## Sn2ZrSe6 in C2/m, no. 12
optB88-vdW results
electronic DOS in a window of about ±0.2 eV centered on the Fermi energy: 0.193 states/eV per atom

## ZnCa4O5 in I4, no. 79, strained +3.6% in shear between [001] and [110]
rigid-ion Morse (force field) results
lowest Γ-point phonon frequency excluding acoustic modes (imaginary reported as negative): 107.2 cm⁻¹

## InScLaMg in Imm2, no. 44
HSE06 results
electronic DOS in a window of about ±0.4 eV centered on the Fermi energy: 0.565 states/eV per atom

## RhAgKRbH6 in P3m1, no. 156
r²SCAN+D3(BJ)-ATM+SOC results
calculated E_g^dir: 2.553 eV